Calculated properties

Calculations on an O atom (bonded to 1 In, 1 Ga and 1 Zn; 3.60 Å from the defect) at interstitial H (charge -1; as a hydroxyl; nearest metals Zn at 2.3 Å, Ga at 2.5 Å, Zn at 2.8 Å, Ga at 2.9 Å and Ga at 3.2 Å) in a-InGaZnO₄ with HSE06 on r2SCAN geometries (remark: such values missed their lab check; a learned potential made the glass; it may ionize in a larger cell; metals trap two of the electrons, and in HSE06 such forms are almost never as stable as charge +1; includes a lasting rearrangement of the glass) yield a ¹⁷O quadrupole coupling C_Q (eQV_zz/h) of -3.45 MHz.